Calculated properties

formula	space group	functional	high-frequency dielectric constant ε_∞ (r2SCAN)
KCuU2V2O12	Pc, no. 7	r2SCAN	4.98
forsterite (Mg2SiO4)	-	r2SCAN	2.73